DFT results

Task: estimate the r²SCAN result for ordered Hf0.5Zr0.5O2 (P-1).
Answer: E_f -3.77 eV per atom

Q: What does r2SCAN+rVV10 give for LaY3Se6(100) (P21/m) (top layer Se, then Y and, on the other side, top layer Se, then Y, Se and Se)?
A: The averaged surface energy E_surf is 0.83 J/m^2 and the mean surface stress (f_xx + f_yy)/2 (tension positive) is 0.2 N/m.